* ordered InAl1.5Ga0.5NAs2 (P1): PBEsol calculated energy band gap 0.0 eV
* SnCu2LaSb(110) (P4/nmm), 4.4 Å thick: HSE06 calculated energy band gap 0.0 eV
* Mn3Sb, slab model of the (111) surface, ~9 Å thick, outermost Mn replaced by Ni: rMS-RPBEl average DOS within approximately ±0.2 eV of the Fermi level 0.881 states/eV per atom, spin polarization near EF -32.61 %, largest single-site spin moment (m_max) 2.533 μB
* ordered PdNiGe0.5Si0.5 (P4mm), Co_Ni, 1-in-8 replacement: r2SCAN+rVV10 energy of substitution 0.4 eV
* Tl2Na3Br5(100) (C2/m), 12.6 Å thick: r²SCAN IP 6.3 eV
* PNO (Cc), As_N, 12.5% As substitution: DD-r2SCANH calculated widest band gap in the vicinity of the Fermi level 5.906 eV, calculated ε(lowest unoccupied) − ε(highest occupied) 5.906 eV
* ordered PdSe0.5S1.5 (Pc), V_Se^{0}, 24-atom simulation cell, with respect to the elemental phases: rVV10 ΔEf 1.8 eV
* ZnUBa2O6 (Fm-3m), Os_U, 1-in-4 replacement: r²SCAN total spin moment per cell 2 μB, largest single-site spin moment (m_max) 0.892 μB
* ordered Sn0.25Si0.25Ge0.5 (P3m1), Ge_Si^{0} (next to 1 Ge and 3 Si), 32-atom simulation cell, with respect to the elemental phases: PET-OMat-S (machine-learned potential) ΔEf -0.1 eV
* TlOsOCl4 (C2/m): r2SCAN+rVV10 formation energy -1.0 eV per atom
* WTi3 (Cmcm), V_W^{0}, W-rich environment, 32 atoms per supercell: BEEF-vdW (remark: doubtful: it includes the strain energy of another functional's geometry) ΔEf 1.4 eV
* CdGa4Bi4S (R3m), (010) surface, 6.6 Å film: r²SCAN mean nearest-neighbour distance 2.630 angstrom, slab thickness between the outermost nuclei 5.077 angstrom, closest atom–atom distance 2.243 angstrom
* Ti2Ga2O7(010) (P2_1/c), 4.9 Å thick: r2SCAN+D3(BJ)-ATM IP 7.3 eV
* Zn5ScMg4(101) (P4/mmm), 12.8 Å thick: r²SCAN mean nearest-neighbour distance 2.794 angstrom, slab thickness between the outermost nuclei 11.92 angstrom, closest atom–atom distance 2.716 angstrom
* MgNa4Si2Se6 (C2), In_Si, 1-in-4 replacement: HSE06 (remark: doubtful: it includes the strain energy of another functional's geometry) energy of substitution 1.3 eV
* ordered CoZnSn0.5Si0.5 (Amm2): r²SCAN average DOS within approximately ±0.4 eV of the Fermi level 0.563 states/eV per atom